DFT results

- Ca₂Pb (space group Fm3̄m), temperature: 300, doping: 20: a constant relaxation time in r²SCAN with spin-orbit coupling thermopower at 300 K for electron doping of 10²⁰ cm⁻³ within the constant scattering time approximation -115 μV/K, Seebeck coefficient at 300 K and a hole concentration of 10²⁰ cm⁻³ in the constant relaxation time approximation 233 μV/K
- LiCaBi (space group P-62m), temperature: 300, doping: 20: a constant relaxation time in r²SCAN with spin-orbit coupling thermopower at 300 K for electron doping of 10²⁰ cm⁻³ within the constant scattering time approximation -67 μV/K, Seebeck coefficient at 300 K and a hole concentration of 10²⁰ cm⁻³ in the constant relaxation time approximation 72 μV/K
- kesterite Cu₂GeS₄Zn, temperature: 300, doping: 20: a constant relaxation time in r²SCAN with spin-orbit coupling thermopower at 300 K for electron doping of 10²⁰ cm⁻³ within the constant scattering time approximation -88 μV/K, Seebeck coefficient at 300 K and a hole concentration of 10²⁰ cm⁻³ in the constant relaxation time approximation 200 μV/K
- AgKTe (space group P4/nmm), temperature: 300, doping: 20: a constant relaxation time in r²SCAN with spin-orbit coupling thermopower at 300 K for electron doping of 10²⁰ cm⁻³ within the constant scattering time approximation -29 μV/K, Seebeck coefficient at 300 K and a hole concentration of 10²⁰ cm⁻³ in the constant relaxation time approximation 114 μV/K